Calculated properties

## cadmium telluride (CdTe), chlorine-silver pair (Cl_Te–Ag_Cd), charge 0, atom: Te with 1 Ag at 2.71 Å and 3 Cd at 2.80 to 2.82 Å, 2.7 Å from the defect
HSE06 ΔSCF on r2SCAN geometries results
remark: such values missed their lab check, which had only other elements
Te 3d core-level shift (CLS) referenced to the ideal bulk crystal: -0.21 eV

## gallium phosphide (GaP), vacancy-tellurium pair (V_Ga–Te_P), charge -2, atom: Te with 3 Ga at 2.61 Å, part of the defect
HSE06 ΔSCF on r2SCAN geometries results
remark: such values missed their lab check, which had only other elements; one k-point can split like atoms by about 0.3 eV
Te 3d binding energy minus that of tellurium substituting for phosphorus in charge state +1: -1.34 eV